Calculated properties

Crystal & Space group & Functional & Result \\
\hline
Zr3Mn2Ni & P4/mmm & r2SCAN & modulus of rigidity 47.4 GPa; Young's modulus E 123 GPa; Poisson's ratio 0.29; density ρ 6.80 g cm⁻³; bulk modulus (K) 98.3 GPa; universal anisotropy index A^U 0.44 \\
Tl2US4 & Pbam & r2SCAN+rVV10 shifted to the HSE06 gap & refractive index in the long-wavelength limit 2.89; high-frequency dielectric constant 8.37; refractive index at a wavelength of 589 nm 3.67; Δn (long-wavelength limit) 0.133; birefringence at 589 nm 0.720; direct absorption onset at α = 1 μm⁻¹ 1.62 eV \\
Hg3CdS4 & Pmn2_1 & r2SCAN+rVV10 & band gap pressure coefficient 25.6 meV/GPa; calculated change in band gap per unit volumetric strain -1.58 eV; calculated hydrostatic deformation potential of the lowest direct gap (dE/d ln V) -1.58 eV; bulk modulus (K) 61.9 GPa \\
ZrTaFe2 & P4/mmm & r2SCAN & optical dielectric constant (real part, 633 nm) 3.8; imaginary part of the relative permittivity at 633 nm 27 \\
Mn3Ir5 & Cmmm & r2SCAN & stiffness coefficient c11 381 GPa; stiffness coefficient c12 182 GPa; stiffness coefficient c13 174 GPa; stiffness coefficient c22 415 GPa; stiffness coefficient c23 165 GPa; stiffness coefficient c33 396 GPa \\
antifluorite sodium monoxide & - & HSE06 & calculated electronic band gap 3.50 eV \\
Sr2Pt3Sn4Ge & P-4m2 & r2SCAN & density ρ 9.16 g cm⁻³ \\
Zn4TlP3 & R-3m & r2SCAN & E_f -0.21 eV atom⁻¹ \\